First-principles data

NbRuRhAl (space group P4mm) by PET-MAD-S 1.6 (machine-learned potential) => GH 57.73 GPa, modulus of elasticity (Hill average) 157.6 GPa, C11 219.2 GPa, C12 162.7 GPa, C13 185.0 GPa, C33 284.6 GPa
WV3C4 (space group P-6m2) by HSE06 => density of electronic states g(E) within roughly 0.2 eV on either side of the Fermi level 0.488 states/eV per atom
orthorhombic ordered Mg0.8Zn0.2S0.4Se0.6 (space group Imm2, no. 44), +1.5% (001) biaxial strain, out-of-plane dimension fixed by HISS => theoretical min. direct gap 3.948 eV
cubic AlCaF6 (space group Fm-3m, no. 225), -0.75% uniaxial deformation along [111] by r2SCAN => a 8.070 Å, crystal density 2.288 g/cm3, mean nearest-neighbour distance 1.848 Å, shortest Ca–neighbor distance in the first coordination shell 2.244 Å, longest Ca–neighbour distance in the first coordination sphere 2.244 Å, strain averaged over the two transverse directions 0.335 %
Zr2Pd2AlSb (space group I-42d) by r2SCAN (remark: doubtful) => electron band mass 0.62 m0
tetragonal ordered InP0.2Sb0.8 (space group I-4, no. 82) by LDA => V/N 31.2 Å³/atom
monoclinic MnNi10Pd (space group C2/m, no. 12) by HSEsol => net magnetic moment μ 1.06 μ_B/atom
tetragonal BCaPt3 (space group P4mm, no. 99) by BEEF-vdW => density of electronic states g(E) within roughly 0.2 eV on either side of the Fermi level 0.347 states/eV per atom